HSE06 run on BeMgSe₂ [P4̄m2] (remark: doubtful: it includes the strain energy of another functional's geometry) finished: energy of mixing from MgSe and BeSe in the F-43m structure = 77.93 meV/atom